| Crystal | Symmetry | Case | Functional | Remark | Result |
|---|---|---|---|---|---|
| gas-phase dissociative electron attachment e⁻ + ZnMe(Me-amd) → Zn(Me-amd)⁻ (rearranged) + CH3 | - | Me-amd: N,N'-dimethylacetamidinato | ωB97M-V//ωB97X-D3(BJ) | not checked against measurements | thermochemical threshold Eth(0 K) 1.82 eV |
| a-InGaZnO (In:Ga:Zn = 2:1:2) | - | O atom (bonded to 2 In, 1 Ga and 1 Zn; to 2 In and 1 Ga without the defect; 1.72 Å from the defect) at interstitial H (charge -1; as a hydroxyl; nearest metals Ga at 2.3 Å, In at 2.4 Å, In at 2.6 Å, Zn at 2.7 Å and In at 2.9 Å) | LAK on r2SCAN geometries | such values missed their lab check; a learned potential made the glass; metals trap two of the electrons, and in HSE06 such forms are almost never as stable as charge +1 | nuclear quadrupole coupling constant C_Q of ¹⁷O -3.82 MHz |
| dangling bond on a silicon atom with two Si and one O nearest neighbors, in the vicinity of the interface of the Si(001)/SiO2/HfO2 stack | - | at a depth of 0.5 Å in Si, measured from interface 4 between its lower (001) face and SiO2 | TASK | one site in one model; the same calculation in HSE06 failed its lab check | ε(0/-1) − E_VBM, Si 0.81 eV |
| the aqueous cleavage of the Si-N bond of Si(OSi(OH)3)(OH)2-NHSiH3 (a cluster model of nitride with silica on it) by HF | - | 3 further explicit waters, etchant at 1 mol/L, associative path | ωB97M-V/C-PCM//B3LYP-D4 | this method missed its lab check; the change with temperature is unreliable; ωB97M-V's Si-N barriers are far below those from measured etch rates | log10 of the Eyring rate constant per bond (s⁻¹) at 80 °C and 1 M etchant 5.7 |
| adsorbed Si3H8 on Co/Si-terminated CoSi(100) | - | - | detailed balance with unit sticking on r2SCAN+rVV10//rev-vdW-DF2 | the same calculation in rev-vdW-DF2 missed its lab check on binding energies; an adsorbate has partly split; some starts fell apart, so it may be short-lived; the slab's lower magnetic state isn't used | log10(k_des/s⁻¹) at 200 °C -23.2; log10(k_des/s⁻¹) at 300 °C -15.8; log10(k_des/s⁻¹) at 400 °C -10.7 |
| Si–Pd pair (neutral atoms, isolated) | - | most stable electronic state found, E = 0 for the dissociated atoms | scalar-relativistic MP2 | not checked against measurements | interatomic potential at 1.2 Å 35.15 eV; interatomic potential at 1.3 Å 20.29 eV; interatomic potential at 1.4 Å 10.85 eV; interatomic potential at 1.5 Å 4.853 eV; interatomic potential at 1.6 Å 1.048 eV; interatomic potential at 1.8 Å -2.697 eV |
| gaseous AgCl | - | name: silver monochloride | ωB97X-D3(BJ) | - | zero-point vibrational energy (ZPVE) 0.021 eV; vibrational frequency (harmonic) 342 cm-1 |
| removal of a neutral CO fragment from FeCl(CO)3⁺ in vacuum to leave FeCl(CO)2⁺ | - | - | ωB97M-V//ωB97X-D3(BJ) | not checked against measurements; far from the other functionals | E_diss at 0 K 0.80 eV |
| S_Rh at the Σ3 (112)[1-10] STGB in CsCl-type RhAl | - | A = 0.87 nm² per solute | PBEsol | not checked against measurements | ΔE_seg for the lowest-energy segregation site, bulk RhAl substitutional reference (negative = attractive) -1.43 eV |
| free-standing HfO2 slab (parent phase: monoclinic P21/c, orientation: (010), cation layers: 6) | - | before adsorption | PBEsol on r2SCAN+rVV10 geometries | not checked against measurements | surface energy (mean of both faces) 1.48 J/m^2; relative energy ΔE referenced to monoclinic P21/c bulk 405.1 meV per cation; absolute vacuum-level difference between the two surfaces 0.00 eV |
| bare Ru(0001) surface | - | HfCl4 adsorbed on a full inhibitor layer of benzenethiol (bound by PhSH → C6H5* + S* + ½ H2; 1.9 per nm²), 1.57 nm² supercell, gas pressure 10 Pa | transition-state theory on optB88-vdW//r2SCAN+rVV10 | not checked against measurements; the inhibitors move aside, over an unknown barrier; with estimated vibrations | base-10 logarithm of the equilibrium fractional coverage of the intact adsorbate at 250 °C, without reactions -6.5 |
| TiO2:B,F (rutile, 1 B_Ti + 1 F_O in 8 f.u.) | - | most stable arrangement identified, P1 cell fully relaxed at 0 GPa | HSE06 on r2SCAN+rVV10 geometries | not checked against measurements | calculated Eg 3.79 eV |
| indium zinc oxide (amorphous, 1 In per 3 Zn) | - | Zn atom (bonded to 4 O; 2.47 Å from the defect) at interstitial H (charge -1; as a hydroxyl; nearest metals In at 2.4 Å, Zn at 2.5 Å, Zn at 2.6 Å, Zn at 2.8 Å and Zn at 2.9 Å) | LAK on r2SCAN geometries | such values missed their lab check; a learned potential made the glass; it may ionize in a larger cell; metals trap two of the electrons, and in HSE06 such forms are almost never as stable as charge +1; includes a lasting rearrangement of the glass | electric quadrupole interaction constant C_Q(⁶⁷Zn) -21.4 MHz |
| the reaction Pt(CH2CHCH2)2(g) + 1/3 Si3H8(g) → PtSi(s) + 2 CH3CHCH2(g) + 1/3 H2(g) | - | - | CCSD(T) with measured sublimation enthalpies and rev-vdW-DF2's formation energy of the solid | - | heat of reaction at 298 K (ΔH) -3.63 eV |
| ReAl6 | Cmcm, No. 63 | O_{i} center | PBEsol | not checked against measurements | formation energy above that of the most favorable O site, at the Al-rich extreme where the formation energy of a native defect falls to zero 0.00 eV; formation energy above that of the most favorable O site, at the Re-rich extreme where the formation energy of a native defect falls to zero 0.00 eV; defect formation energy relative to the lowest-energy O site, with chemical potentials halfway between their extremes 0.00 eV |
| (2×1) Si(100) with Cl on every dimer atom, one each | - | etch step (*Ge)(*Si)SiCl2 + HCl(g) → (*Si)SiCl3 + *GeH (HCl breaking the Si-Ge back bond; once the site has reacted with 1 Cl2; Ge in place of one of the site's Si neighbours), lateral cell area of 1.18 nm² | rev-vdW-DF2//r2SCAN+rVV10 | r2SCAN+rVV10 missed its lab check on barriers; includes the strain of a crowded layer | activation energy from the adsorbed state 1.30 eV; apparent activation barrier relative to the separated reactants 1.23 eV; Eb,rev 1.94 eV; largest cumulative energy rise between any state and a later one on the reaction pathway 1.30 eV |
| an adlayer of atomic I on Si-terminated TiSi(210) (axes b < c < a) | - | 0.97 nm² cell | rev-vdW-DF2 | lies above a mixture of thinner and denser layers in rev-vdW-DF2 | work function for an areal density of 2.1 adsorbates per nm² 4.79 eV; mean Bader partial charge summed over each adsorbate, at 2.1 adsorbates per square nanometer -0.46 e |
| bare (110) face of RuAl | - | C atom (bonded to O and W; one of 3 alike) of intact adsorbed W(CO)6, θ = 1.00 nm⁻² | PBEsol ΔSCF on r2SCAN+rVV10 geometries | its lab check passed, but had no case like this; at best metastable, as a reacted form is lower | binding energy of the C 1s photoemission line (zero at the Fermi level, calibrated using one measured line) 285.94 eV |
| Cu(110) with one Cu atom 2.5 Å below the surface replaced by Ru | - | - | BEEF-vdW on rescaled rev-vdW-DF2 geometries | the same calculation in rev-vdW-DF2 missed its lab check on pure metals | Ru-for-Cu substitution energy vs. solid ruthenium and copper 1.06 eV; energy change on moving the impurity to this site from an equivalent site 3.7 Å below the surface 0.20 eV |
| gas-phase reaction Al(NMe2)3 + H2O → Al(NMe2)2(OH) + HNMe2 | - | - | PBE0-D3(BJ) | - | magnitude of the imaginary frequency at the transition state 388 cm-1; O···H separation in the TS structure for the bond undergoing scission 1.079 Å; Al···N separation in the TS structure for the bond undergoing scission 1.897 Å; transition-state N-H bond length (bond being formed) 1.540 Å; transition-state Al-O bond length (bond being formed) 1.956 Å |
| Rh | - | Ta_{Rh} center | r2SCAN | the same calculation in PBEsol missed its lab check | principal value of the isotropic elastic dipole tensor, P (positive = expansive) 6.3 eV |
| amorphous SiOCN containing 11 atomic percent hydrogen (modeled as Si40O40N18C10H14) | - | reaction Si-N + HCl → Si-Cl + H-N of one molecule with one Si-N bond, for a representative 1.74 Å Si–N bond, attacked Si coordinated by 3 O and 1 N, leaving N by 1 H and 2 Si at 107° and 139° to the bond | transition-state theory on r2SCAN+rVV10 | not checked against measurements; the glass is a bond-switching model; the attacked bond doesn't fully break; no tunnelling or back reaction | log10 of the pre-exponential factor in s⁻¹ at 900 °C, including the zero-point contribution 12.0 |
| gas-phase dissociative ionization e⁻ + IrCp(CO)(SMe2) → Ir(CO)(SMe2)⁺ + Cp + 2 e⁻ | - | - | PBE0-D3(BJ)//ωB97X-D3(BJ) | not checked against measurements; a ground state's spin is unsure | thermochemical threshold Eth(0 K) 10.88 eV |
| diamond-cubic Ge | Fd-3m | P on Ge's site next to P on Ge's site, in its lowest form at each charge | DD-r2SCAN | the pair may not be bound | (0/+) level relative to the valence band maximum 0.28 eV; rate of change with pressure of ET − EV for the (+1/0) level 15 meV/GPa; ∂(E_CBM − ε(+1/0))/∂P 33 meV/GPa |
| monoclinic ZrO2 | P21/c | interstitial F, net spin 2 μB at charge +1 and 1 μB at charge 0, in a metastable form at charge +1 | HISS | the same atoms are lower as another defect | generalized coordinate change ΔQ, charge states +1/0 2.68 amu^½ Å; largest single-atom relaxation between charge states +1 and 0 0.16 Å |
| 3-layer stack of MoSi2N4 in AbBcBbA CaAbAaC AbBcBbA stacking | - | stacking listed bottom to top, anions in uppercase | LDA | not checked against measurements | lattice constant set equal to that of the freestanding monolayer 2.878 Å; potential step (top vacuum minus bottom vacuum) 0.0 mV; 2D electric polarization along the upward surface normal 0.000 pC/m |
| bare NiAl(110) | - | surface Al atom (bonded to 6 Ni and 4 Al, and to Br of the adsorbate; 0.1 Å below the adsorbate-free surface's top heavy atom; one of 2 alike) beside reacted Br2 (split into 2 × Br (on Al and Ni)), coverage 1.08 per nm² | r2SCAN on r2SCAN+rVV10 geometries | other products may be lower | Bader charge on Al in the ground state 1.71 e; atoms-in-molecules (AIM) charge on Al with the core vacancy present and its charge counted 0.19 e |
| rearrangement of adsorbed Ta(NH3)I3 to adsorbed Ta(NH2)(HI)I2 on the N-terminated (10-11) surface of ε-TaN | - | - | RPBE//rev-vdW-DF2 | only an estimate, as no saddle converged | barrier height from the adsorbed reactant to the transition state 2.32 eV |
| amorphous Al2O3 with 7.2 OH per 100 Å² of surface | - | reaction [C5H7O2]* + Mo(PhEt)2 → [C5H7O2]Mo(PhEt)* + PhEt (Mo(PhEt)2 = bis(ethylbenzene)molybdenum) at a full inhibitor layer of acetylacetone (enol) (bound by Hacac + OH* → C5H7O2* + H2O; 3.6 per nm²), lateral cell area: 1.11 nm² | HSE06-D3(BJ)//r2SCAN+rVV10 | not checked against measurements; one patch of a glass that a learned potential made; the slab has a lower form | overall reaction energy, separated reactants to separated products 1.59 eV |
| gas-phase dissociative ionization e⁻ + ZnMe2 → ZnMe + CH3⁺ + 2 e⁻ | - | - | B2GP-PLYP-D3(BJ)//ωB97X-D3(BJ) | not checked against measurements | thermochemical threshold Eth(0 K) 12.85 eV |
| α-cristobalite SiO2(101) slab with single (Q3) silanols at a coverage of 4.9 nm⁻² | - | Cl atom (in Cl3HfOZn; bonded to Hf; one of 3 alike) of the adsorbed product of the step Zn-O-H* + HfCl4 → Zn-O-HfCl3* + HCl (earlier: ZnMe2 binds at O-H and loses Me as CH4, then H2O replaces the grafted group's Me with OH, releasing CH4), θ = 0.61 nm⁻² | PBEsol ΔSCF on r2SCAN+rVV10 geometries | its lab check passed, but had no case like this; the product may have lower forms | EB(Cl 2p3/2) (adsorbate-free surface E_vac = 0, calibrated to one experimental line) 205.05 eV |
| clean Si0.5Ge0.5(001)-(2×1) | - | reaction PH3(g) → PH2* + H* (dissociative adsorption) at the two atoms of one dimer (bare Si and bare Si), 2.46 nm² slab cell | HSE06-D3(BJ)//r2SCAN+rVV10 | r2SCAN+rVV10 missed its lab check on barriers; one random arrangement of the alloy | activation energy from the adsorbed state 0.92 eV; relative energy of the transition state (zero = separated reactants) -0.56 eV; energy barrier of the reverse step 1.79 eV |